Simulation summary

1. a-InGaZnO$_{4}$ (low density, 4.75 g/cc), In atom (bonded to 5 O at 2.05 to 2.60 Å), defect-free, quenched sample 7: r²SCAN with semicore states (remark: such values missed their lab check, which had only other elements; a learned potential made the glass) ¹¹⁵In NQCC (C_Q) -155 MHz
2. amorphous form of In$_{2}$O$_{3}$, In atom (bonded to 5 O at 2.03 to 2.40 Å), defect-free, quenched sample 4: LAK on r²SCAN geometries (remark: such values missed their lab check, which had only other elements; a learned potential made the glass; the sign means little, as η is near 1) ¹¹⁵In NQCC (C_Q) -304 MHz